Simulation summary

compound; symmetry; theory; remark; result; lab value
C15 TaCo2; Fd-3m, cubic; PBE+D3; -; a 6.664 Å; a = 6.732 Å (MgCu2 type (C15))
inverse spinel NFO; Imma, orthorhombic; PBE+D3; D3 may have made this false; B0 183 GPa; NiFe2O4 (trevorite, Fd-3m): bulk modulus = 182.3 GPa (adiabatic, ultrasonic)